{"formula": "orthorhombic Al1 Mg6 Zn2", "sg": "Immm, #71", "xc": "DFT (r2SCAN)", "volume [Å³ per atom]": 20.0}
{"formula": "rhombohedral Cr4 La1 Se8", "sg": "R-3m, #166", "xc": "DFT (r2SCAN)", "volume [Å³ per atom]": 24.5}
{"formula": "tetragonal B2 Ge1 Mn2 Rh5", "sg": "P4/mbm, #127", "xc": "DFT (r2SCAN)", "volume [Å³ per atom]": 12.5}
{"formula": "monoclinic F9 K1 O2 Tc2", "sg": "P2/c, #13", "xc": "r2SCAN+rVV10", "volume [Å³ per atom]": 13.4}